First-principles data

According to HISS, a near-interface Si dangling bond with three C back-bonds at SiO2/4H-SiC(1-100) (0.2 Å into the 4H-SiC from interface 1, total charge 0, reaction: Si• + HF → Si-F + H) (remark: one path at one site in one model; the released atom ends up bonded, not free; a higher saddle may be missing; not checked against measurements) has an ETS relative to neutral DB + HF(g) of 0.69 eV.